DFT results

gaseous ReO2F3, name: trifluorodioxorhenium
functional: ωB97X-D3(BJ)
centre-to-ligand Re–O distance: 1.666 Å
minimum center–ligand bond length r(Re–F): 1.854 Å
longest centre–ligand distance r_max(Re–F): 1.865 Å
smallest F–Re–F bond angle: 80 degrees
maximum F–Re–F valence angle: 161 degrees
minimum F-Re-O angle: 95 degrees